Simulation summary

## Au2P2SeS3 [P1]
DFT-LDA results
remark: doubtful: it includes the strain energy of another functional's geometry
E_mix (ref. AuPS2 and AuPSe2, both Cm): 10.84 meV/atom